C15 NbCr₂ [Fd-3m]
functional: PBEsol
average DOS within approximately ±0.2 eV of the Fermi level: 1.168 states/eV per atom